precursor complex in the gas-phase ligand metathesis of RhHF5 with AlH3 giving RhH2F4 and AlH2F, quartet electronic state
functional: ωB97X-D3(BJ)
length of the Rh–F bond that is cleaved in the reaction: 2.21 Å
Rh-F Mayer bond order (bond broken by the reaction): 0.25
length of the Al–H bond that is cleaved in the reaction: 1.67 Å
Al-H Mayer bond order (bond broken by the reaction): 0.70
rhodium–hydrogen distance for the bond that the reaction forms: 3.96 Å
Rh–H Mayer BO (bond made in the reaction): 0.00